Computed values

ωB97M-V/SMD//B3LYP-D4 with no outer waters run on [In(H2O)6]³⁺ in aqueous solution, octahedral, singlet finished: Wiberg bond order from In to water = 0.33